Simulation summary

amorphous SiO2 surface with an OH density of 4.1 nm⁻², Mo(CO)6 adsorbed on a full inhibitor layer of butylphosphonic acid (bound by BuPO3H2 + OH* → PC4H10O3* + H2O; 3.4 per nm²), less one molecule per cell,, 1.45 nm² surface unit cell, gas-phase pressure of 10 Pa | transition-state theory on rev-vdW-DF2//r2SCAN+rVV10 (remark: not checked against measurements; one patch of a glass that a learned potential made; the slab has a lower form; with estimated vibrations) | log10 θ_mol,eq (fractional, non-reactive) at 250 °C -6.0